First-principles data

[ωB97M-V//ωB97X-D3(BJ)] gaseous ReCl5, name: rhenium pentachloride: Re 5d component of the MO emptied upon vertical ionization = 55 %, Cl 3p component of the MO emptied upon vertical ionization = 44 %, root-mean-square (RMS) radius of the orbital from which the electron is removed in vertical ionization = 1.9 angstrom
[ωB97M-V//ωB97X-D3(BJ)] gaseous ReF6, name: rhenium hexafluoride: Re 5d component of the MO emptied upon vertical ionization = 57 %, F 2p component of the MO emptied upon vertical ionization = 38 %, fraction of the vertically ionized orbital outside the occupied free-atom shells = 4 %, root-mean-square (RMS) radius of the orbital from which the electron is removed in vertical ionization = 1.4 angstrom
[ωB97M-V//ωB97X-D3(BJ)] gaseous Re(O)Me, name: methyloxorhenium: Re 5d component of the MO emptied upon vertical ionization = 55 %, Re 6s component of the MO emptied upon vertical ionization = 39 %, root-mean-square (RMS) radius of the orbital from which the electron is removed in vertical ionization = 1.5 angstrom
[ωB97M-V//ωB97X-D3(BJ)] gaseous ReOCl2, name: dichlorooxorhenium: Re 5d component of the MO emptied upon vertical ionization = 73 %, Re 6s component of the MO emptied upon vertical ionization = 22 %, root-mean-square (RMS) radius of the orbital from which the electron is removed in vertical ionization = 1.3 angstrom